With r²SCAN, we obtain for copper impurity at the CSL Σ9 (114)[11̄0] symmetric tilt boundary in fcc rhodium (X_Rh substitutional at the GB, distance to GB plane 0.7 Å, one X atom per 1.23 nm²) (remark: this method missed its lab check) a segregation energy ΔE_seg from a bulk Rh substitutional site (negative if bound) of -0.19 eV.